| Crystal | Symmetry | System | Theory | Remark | Result |
|---|---|---|---|---|---|
| NbIr2 | I41/amd | - | PET-OMat-S (machine-learned potential) | - | highest zone-centre vibration of the computed cell 272.7 cm⁻¹ |
| antiperovskite InTi$_3$C | Pm$\bar{3}$m | - | r2SCAN meta-GGA | - | highest zone-centre vibration of the computed cell 640.8 cm⁻¹; Poisson's ratio (Hill average) 0.242; longitudinal speed of sound in a polycrystal 6.953 km/s; transverse speed of sound in a polycrystal 4.054 km/s; elastic Debye temperature 540.4 K |
| ordered BaZn$_{1.5}$Cd$_{0.5}$O$_3$ | C2 | - | r2SCAN+D3(BJ)-ATM | - | highest zone-centre vibration of the computed cell 597.6 cm⁻¹; energy of mixing from BaZn2O3 and BaCd2O3 in the Immm structure 18.57 meV/atom |
| intermetallic PdNiCuIn | P$\bar{1}$ | - | DFT (PBEsol) | - | highest zone-centre vibration of the computed cell 236.6 cm⁻¹ |
| Rb3ClBr2 | Immm | - | HSE06 hybrid DFT | - | highest zone-centre vibration of the computed cell 116.9 cm⁻¹ |
| ordered Zn$_{0.75}$Hg$_{0.25}$S | P$\bar{4}$3m | - | PET-OMat-S (machine-learned potential) | - | highest zone-centre vibration of the computed cell 301.4 cm⁻¹ |
| MoCuAl | P4/nmm | - | PET-MAD-S 1.6 (machine-learned potential) | - | highest zone-centre vibration of the computed cell 306.3 cm⁻¹ |
| hafnium tin oxide (HfSnO$_4$) | I4$_1$/a | - | DFT (PBEsol) | - | highest zone-centre vibration of the computed cell 714.2 cm⁻¹ |
| Ag$_2$TlCsBr$_3$Cl | P1 | - | HSE06 hybrid DFT | - | highest zone-centre vibration of the computed cell 269.0 cm⁻¹ |
| LaSeO | Cmce | - | MACE-MPA-0 (machine-learned potential) | - | highest zone-centre vibration of the computed cell 434.6 cm⁻¹ |
| Ca$_3$GeO | Imma | - | SevenNet-0 (machine-learned potential) | - | highest zone-centre vibration of the computed cell 337.3 cm⁻¹ |
| Fr2K2Br3Cl | Pm | - | r2SCAN meta-GGA | - | highest zone-centre vibration of the computed cell 126.1 cm⁻¹; energy of mixing from FrKCl2 and FrKBr2 in the R-3m structure 3.285 meV/atom |
| Cs2NiF5 | P4/mmm | -2.4% uniaxial strain along [001] | PET-OMat-S (machine-learned potential) | - | highest zone-centre vibration of the computed cell 540.9 cm⁻¹ |
| ordered Hg$_{0.25}$Cd$_{0.75}$O | Pmmm | - | r2SCAN meta-GGA | - | highest zone-centre vibration of the computed cell 430.7 cm⁻¹ |
| gold manganese zirconium selenide (Au$_2$MnZrSe$_4$) | Fmm2 | - | HSE06 hybrid DFT | - | highest zone-centre vibration of the computed cell 258.7 cm⁻¹; largest spin moment on one atom 4.545 μB |
| gold cadmium gallium telluride (AuCdGaTe$_3$) | P1 | - | MACE-MPA-0 (machine-learned potential) | - | highest zone-centre vibration of the computed cell 188.5 cm⁻¹ |
| intermetallic KSrBi | P4/nmm | - | HSE06 hybrid DFT | - | highest zone-centre vibration of the computed cell 147.8 cm⁻¹ |
| intermetallic Ti$_2$Rh$_3$Au | P2/m | - | PET-OMat-S (machine-learned potential) | - | highest zone-centre vibration of the computed cell 271.7 cm⁻¹ |
| intermetallic AgInSn | Ima2 | - | HSE06 hybrid DFT | doubtful: differences from other cells or methods may come from unequal k-meshes, smearings or other settings | highest zone-centre vibration of the computed cell 161.1 cm⁻¹ |
| PdKRbBr$_3$Cl | Pm | - | vdW-DF2 | - | highest zone-centre vibration of the computed cell 253.8 cm⁻¹; energy of mixing from RbKPdBr4 and RbKPdCl4 in the Pmmm structure -0.448 meV/atom |
| AlNaP$_2$S$_6$ | C2 | - | HSE06+D3 | - | highest zone-centre vibration of the computed cell 588.2 cm⁻¹ |
| intermetallic CoPt$_4$Cd | P4/mmm | - | MACE-MPA-0 (machine-learned potential) | - | highest zone-centre vibration of the computed cell 202.8 cm⁻¹ |
| ordered Cd$_{0.75}$Hg$_{0.25}$Te | P$\bar{4}$3m | - | r2SCAN meta-GGA | - | highest zone-centre vibration of the computed cell 143.4 cm⁻¹; energy of mixing from CdTe and HgTe in the F-43m structure 3.441 meV/atom |
| InGaSTe | P3m1 | - | PBEsol+D3(BJ) | - | highest zone-centre vibration of the computed cell 270.0 cm⁻¹ |
| Al$_3$Ir$_3$Ti$_2$HfMg$_3$ | Imm2 | - | r2SCAN meta-GGA | - | highest zone-centre vibration of the computed cell 404.2 cm⁻¹; energy of mixing from MgTiIrAl and MgHfIrAl in the F-43m structure 2.693 meV/atom |
| ordered MgSe$_{0.75}$S$_{0.25}$ | P6$_3$mc | - | r2SCAN meta-GGA | - | highest zone-centre vibration of the computed cell 330.7 cm⁻¹; energy of mixing from MgSe and MgS in the P63mc structure 3.417 meV/atom |
| AlAsSiSe | P3m1 | - | r2SCAN+D3(BJ) | - | highest zone-centre vibration of the computed cell 503.0 cm⁻¹ |
| copper indium telluride (CuInTe$_2$) | Cm | - | PET-OMAD-S (machine-learned potential) | - | highest zone-centre vibration of the computed cell 191.8 cm⁻¹ |
| disilicon dinitride oxide (Si$_2$N$_2$O) | Cc | - | r2SCAN+D3(BJ)-ATM | - | highest zone-centre vibration of the computed cell 1016 cm⁻¹ |
| Sr3CaTe4 | Cmmm | - | r2SCAN meta-GGA | - | highest zone-centre vibration of the computed cell 176.9 cm⁻¹ |
| intermetallic Pt$_4$In$_7$Sn | P$\bar{4}$3m | - | DFT (PBEsol) | - | highest zone-centre vibration of the computed cell 170.7 cm⁻¹ |
| PbGeTe$_4$ | I422 | - | PET-MAD-S 1.6 (machine-learned potential) | - | highest zone-centre vibration of the computed cell 176.7 cm⁻¹ |